Computed values

ωB97M-V//ωB97X-D3(BJ) gives gaseous CF3CF2CFI (remark: not checked against measurements) an adiabatic ionization potential of 8.52 eV. a mean-field microkinetic model on rev-vdW-DF2 (worse than guessing on published processes) gives thermal Ru ALD on Ru(0001) (Ru(C6H6)(CHD)/purge/O2/purge/H2/purge) (doses: 10 Pa for 2 s then 100 Pa for 10 s then 100 Pa for 10 s, with 5 s purges, chd: 1,3-cyclohexadiene) (remark: this model missed its lab check; depends on steps whose barriers are unknown; the model has no sink for the precursor's carbon, so any that stays limits growth; no sign that the precursor is stable; rests on which adsorbates are assumed to crowd each other; the precursor may go on decomposing, so the real window may end far lower; the film may be impure) a maximum deposition temperature within the ALD window, scanned from 50 to 400 °C of 400 °C. RPBE on rescaled r2SCAN geometries predicts that a freestanding nanowire (growth direction [110], diameter 0.82 nm) of Ir (iridium) (No. 225) (10 atoms per repeat) (remark: this method missed its lab check on elements' work functions) has a work function Φ of 5.05 eV. r2SCAN ΔSCF on r2SCAN+rVV10 geometries predicts that a Cl atom (in Cl3Ti; bonded to Ti, and to 2 Mo of the surface; Cl-Ti 2.48 Å, Cl-surface Mo 2.61 Å) of the adsorbed product of the step TiCl4 → TiCl3* + Cl* on Mo(110) (clean surface) (coverage 0.89 per nm²) (remark: its lab check passed, but had no case like this; the product may have lower forms) has a Cl 2p3/2 binding energy (referenced to the Fermi level, calibrated to one measured line) of 199.65 eV.